Simulation summary

HSE06 predicts that BaGaF$_{5}$ (C2/c) has an average distance between Ba and its 7 nearest neighbours of 2.624 Å.